First-principles data

Compound  System  Functional  Remark  Result
cubic diamond (carbon)  vacancy-vacancy pair (V$_{C}$–V$_{C}$), charge -1, spin 1/2, about Cs symmetry, nucleus: C with 4 C at 1.53 to 1.55 Å, 3.88 Å from the atom with the most spin, mean of 2 alike  hybrid DFT (HSE06)  may be spin-contaminated  A$_{iso}$(¹³C) -29.3 MHz; axial component b of the carbon-13 hyperfine tensor (A∥ = a + 2b) -4.09 MHz; N↑ − N↓ in the atom's Voronoi cell -0.033 electrons; spin-up minus spin-down s occupation in the atom's PAW sphere -0.005 electrons; p contribution to the site's PAW-sphere spin magnetisation -0.021 electrons
the aqueous cleavage of the Si-Si bond of SiH(SiH3)(OH)-SiH3 (a cluster model of silicon) by NH2O⁻  3 further explicit waters, etchant at 1 mol/L, associative path  ωB97M-V/C-PCM//B3LYP-D4  this method missed its lab check; the change with temperature is unreliable  log10 of the reaction rate per bond in 1/s from the Eyring equation at 80 °C with 1 M etchant 7.8
the gas-phase dissociative electron attachment e⁻ + Ni(allyl)(hfac) → Ni(allyl)⁻ + hfac  hfac: hexafluoroacetylacetonato  B2GP-PLYP-D3(BJ)//ωB97X-D3(BJ)  not checked against measurements  E$_{th}$ (thermochemical, 0 K) 4.41 eV
monoclinic zirconia  C-Ge pair (C$_{O}$–Ge$_{Zr}$), charge +1, spin 1/2, on the O site with 4 Zr at a mean 2.21 Å, about C1 symmetry, nucleus: O with 3 Zr at 2.01 to 2.16 Å, 3.11 Å from the atom with the most spin  hybrid DFT (HSE06)  this charge is never the stable one; the sign means little, as η is near 1  electric quadrupole interaction constant eQV_zz/h of O-17 0.50 MHz; asymmetry of the EFG tensor 0.90